Simulation summary

Formula  Symmetry  System  Method  Remark  Result
tetragonal perovskite SrSnO<sub>3</sub>  -  -1.5% equibiaxial strain in (001)  N12  -  E(ε) − E(0) 5.755 meV atom⁻¹; average in-plane stress (tensile positive) -4.435 GPa
B1 YN  -  +2.25% shear, axes [001] and [110]  r2SCAN  -  E(ε) − E(0) 3.049 meV atom⁻¹; shear stress component 2.960 GPa
TaMoRuCo4Rh  Amm2  -3% uniaxial strain along [100]  MACE-MPA-0 (machine-learned potential)  -  E(ε) − E(0) 13.36 meV atom⁻¹; σ<sub>uniaxial</sub> (tensile > 0) -11.17 GPa
B11 TiAg  -  [110] axis strained by +1.6%, remaining dimensions unchanged  PET-OMAD-S (machine-learned potential)  -  E(ε) − E(0) 1.555 meV atom⁻¹; σ<sub>uniaxial</sub> (tensile > 0) 1.849 GPa
ordered Sc<sub>0.6</sub>In<sub>0.4</sub>N  Immm  +1.5% equibiaxial strain in (100)  PET-MAD-S 1.6 (machine-learned potential)  -  E(ε) − E(0) 7.024 meV atom⁻¹; average in-plane stress (tensile positive) 6.168 GPa
Fe<sub>2</sub>Pd<sub>3</sub>Ni<sub>3</sub>  Pmmm  -1% equibiaxial strain in (001)  MACE-MPA-0 (machine-learned potential)  -  E(ε) − E(0) 1.866 meV atom⁻¹; average in-plane stress (tensile positive) -2.346 GPa
Ba2SrTi3O9  Cm  +1.5% shear strain between [001] and [100]  PET-OMat-S+D3(BJ) (machine-learned potential)  -  E(ε) − E(0) 0.977 meV atom⁻¹; shear stress component 1.612 GPa
Sc<sub>3</sub>S<sub>4</sub>  C2/m  -0.75% equibiaxial strain in (010)  PET-OMat-S (machine-learned potential)  -  E(ε) − E(0) 1.042 meV atom⁻¹; average in-plane stress (tensile positive) -1.102 GPa
N2O  Pnma  +2.25% shear strain between [001] and [100]  rev-vdW-DF2  -  E(ε) − E(0) 0.103 meV atom⁻¹; shear stress component 0.091 GPa
CoAl<sub>3</sub>  P6<sub>3</sub>/mmc  +2.25% axial strain in the [0001] direction  MEAM (force field)  -  E(ε) − E(0) 3.891 meV atom⁻¹; σ<sub>uniaxial</sub> (tensile > 0) 3.757 GPa
HgGa<sub>4</sub>As<sub>4</sub>Se  R3m  +2.4% axial strain in the [1-100] direction  PBEsol  -  E(ε) − E(0) 3.691 meV atom⁻¹; σ<sub>uniaxial</sub> (tensile > 0) 2.156 GPa
TiS  P-6m2  +2.4% equibiaxial strain in (11-20)  PET-OMAD-S (machine-learned potential)  -  E(ε) − E(0) 16.07 meV atom⁻¹; average in-plane stress (tensile positive) 7.322 GPa
RhNiAgIn<sub>3</sub>  Amm2  -1% equibiaxial strain in (001)  PBEsol  doubtful  E(ε) − E(0) 2.150 meV atom⁻¹
CaAuGa6  P4/mmm  -1.5% biaxial strain in the (001) plane  MACE-MPA-0 (machine-learned potential)  -  E(ε) − E(0) 1.341 meV atom⁻¹; average in-plane stress (tensile positive) -0.679 GPa
BiSb3S2Se2Te2  Pm  -2.4% uniaxial strain along [100]  rev-vdW-DF2  -  E(ε) − E(0) 2.981 meV atom⁻¹; σ<sub>uniaxial</sub> (tensile > 0) -1.349 GPa
C<sub>4</sub>H<sub>3</sub>N<sub>3</sub>  Pc  +4.5% axial strain in the [001] direction  rVV10  -  E(ε) − E(0) 3.148 meV atom⁻¹; σ<sub>uniaxial</sub> (tensile > 0) 1.923 GPa
Ga<sub>4</sub>SnSb<sub>2</sub>Te  Fmm2  +2.4% equibiaxial strain in (001)  HSE06  -  E(ε) − E(0) 10.09 meV atom⁻¹; average in-plane stress (tensile positive) 1.927 GPa
CdHg<sub>2</sub>S<sub>2</sub>Se  R3m  -1.5% equibiaxial strain in (0001)  PBEsol  -  E(ε) − E(0) 3.620 meV atom⁻¹; average in-plane stress (tensile positive) -1.399 GPa
MgHg<sub>7</sub>S<sub>4</sub>Se<sub>4</sub>  P3m1  +2.4% equibiaxial strain in (11-20)  PBEsol  -  E(ε) − E(0) 6.526 meV atom⁻¹; average in-plane stress (tensile positive) 1.713 GPa
SrMg<sub>5</sub>P<sub>4</sub>  P-3m1  +2.25% shear, axes [11-20] and [0001]  PET-OMat-S (machine-learned potential)  -  E(ε) − E(0) 1.141 meV atom⁻¹; shear stress component 0.753 GPa
ordered Cd<sub>0.2</sub>Zn<sub>0.8</sub>O  Immm  +1.5% axial strain in the [010] direction  r2SCAN  -  E(ε) − E(0) 0.994 meV atom⁻¹; σ<sub>uniaxial</sub> (tensile > 0) 2.030 GPa
wolframite-type ZnWO<sub>4</sub>  -  [001] axis strained by +2%, remaining dimensions unchanged  SevenNet-0 (machine-learned potential)  -  E(ε) − E(0) 3.477 meV atom⁻¹; σ<sub>uniaxial</sub> (tensile > 0) 4.756 GPa
FeCoNi2  Pmm2  +2.25% shear strain between [001] and [100]  EAM (force field)  -  E(ε) − E(0) 1.955 meV atom⁻¹; shear stress component 2.490 GPa
wurtzite ZnO  -  +2.4% biaxial (10-10) strain at constant perpendicular cell length  Tersoff (force field)  -  E(ε) − E(0) 13.23 meV atom⁻¹; average in-plane stress (tensile positive) 7.161 GPa
Ca<sub>2</sub>H<sub>3</sub>Br  P-3m1  +1.6% axial strain in the [0001] direction  PET-OMat-S (machine-learned potential)  -  E(ε) − E(0) 1.037 meV atom⁻¹; σ<sub>uniaxial</sub> (tensile > 0) 1.391 GPa
C6H14N4O6  P21/c  +3% biaxial strain in the (100) plane  rVV10  -  E(ε) − E(0) 1.113 meV atom⁻¹; average in-plane stress (tensile positive) 0.683 GPa
USbAsO<sub>6</sub>  -  freestanding sheet, +3% equibiaxial in-plane strain  PET-OMat-S (machine-learned potential)  -  E(ε) − E(0) 9.293 meV atom⁻¹; avg. in-plane σ<sub>2D</sub> (tension > 0) 1.513 N/m
TaMnCoAl  F-43m  +0.8% equibiaxial strain in (110)  GAM  -  E(ε) − E(0) 1.928 meV atom⁻¹; average in-plane stress (tensile positive) 3.420 GPa
Bi<sub>2</sub>Se<sub>3</sub>  P31c  +2% biaxial (10-10) strain at constant perpendicular cell length  GFN1-xTB (tight binding)  -  E(ε) − E(0) 5.879 meV atom⁻¹; average in-plane stress (tensile positive) 1.679 GPa
In<sub>2</sub>GaAlSb<sub>2</sub>As<sub>2</sub>  Cm  [001] axis strained by +1.6%, remaining dimensions unchanged  PET-OMat-S+D3(BJ) (machine-learned potential)  -  E(ε) − E(0) 1.971 meV atom⁻¹; σ<sub>uniaxial</sub> (tensile > 0) 1.382 GPa
WO<sub>3</sub>  P-42<sub>1</sub>m  -1.6% axial strain in the [001] direction  PET-OMat-S (machine-learned potential)  doubtful  E(ε) − E(0) 6.716 meV atom⁻¹; σ<sub>uniaxial</sub> (tensile > 0) -8.833 GPa
MoWPt4  C2/m  +1.6% biaxial strain in the (100) plane, other dimensions held  EAM (force field)  -  E(ε) − E(0) 10.23 meV atom⁻¹; average in-plane stress (tensile positive) 6.122 GPa